| Crystal | System | Method | Remark | Ionization potential [eV] |
|---|---|---|---|---|
| WMoS4 | 2D slab, uniaxial strain εyy = +1%, y in-plane and ⊥ shortest lattice vector | MS2 | - | 5.96 |
| NaNbCl6 | sheet, -3% biaxial strain in its plane | DFT-PBEsol | - | 7.58 |
| Ge2PBr | 2D slab | DFT-HSE06 | - | 5.86 |
| Tl2ClI | 2D slab, +6% in-plane biaxial strain | HSE06@PBE | doubtful | 6.05 |
| WMoSe4 | 2D slab | DFT-HSE06 | - | 5.64 |
| Ge2SbAlS5 | 2D slab, -1.6% in-plane biaxial strain | DFT-PBEsol | doubtful | 4.54 |
| lead(II) sulfide (PbS) | 2D slab | DFT-PBE | - | 4.49 |
| Sn2GeSe6 | sheet, +6% biaxial strain in its plane | HSE06@PBE | doubtful: the k-points may have missed a band edge, or a crossing of bands | 6.82 |
| YInTe2Cl2 | 2D slab, +1.2% in-plane biaxial strain | DFT-PBEsol | doubtful | 5.85 |
| Sn3GeS8 | 2D slab, +3% uniaxial strain along the shortest lattice vector, other dimensions fixed | DFT-HSE06 | doubtful: the step to a band edge, which was taken from another method's bands, may not hold here | 7.32 |
| SnPt2TeS2Se3 | 2D slab | DFT-HSE06 | doubtful | 6.30 |
| MgP2SnS6 | 2D slab, -0.8% in-plane biaxial strain | DFT-r2SCAN | - | 5.81 |